DFT results

Compound	Case	Functional	Remark	Result
methylated a-SiO$_2$ (SiOCH model) with 2.8 Si-CH$_3$ and 1.4 OH per nm²	reaction MeSO3H → O3SMe* + H* (by O-H scission, opening one of the surface's Si-O bonds; MeSO3H = methanesulfonic acid), A = 1.45 nm² per cell	ωB97M-V//r2SCAN+rVV10	r2SCAN+rVV10 missed its lab check on barriers; one patch of a glass that a learned potential made; the slab may have a lower form	activation barrier (from the adsorbed state) 1.47 eV; transition-state energy (relative to the separated reactants) 0.46 eV
Si(100)-(2×1), with one Cl on each dimer atom	etch step (*Ge)(*Si)(*SiCl)SiCl + HCl(g) → (*Ge)(*Si)SiCl2 + *SiHCl (HCl breaking the Si-Si dimer bond; Ge in place of one of the site's Si neighbours), 1.18 nm² cell	rev-vdW-DF2//r2SCAN+rVV10	r2SCAN+rVV10 missed its lab check on barriers; a lower path may exist	activation barrier (from the adsorbed state) 1.59 eV; transition-state energy (relative to the separated reactants) 1.45 eV; reverse barrier 1.51 eV; overall barrier (largest rise from any state to a later one) 1.59 eV